Ba(N3)2 [P21/m] | DFT (r2SCAN) | E_form -0.2 eV atom⁻¹ [experiment: formation enthalpy -5.3 kcal/mol]
CH₄O₃Se [P1̄] | r²SCAN+rVV10 | E_form -0.6 eV atom⁻¹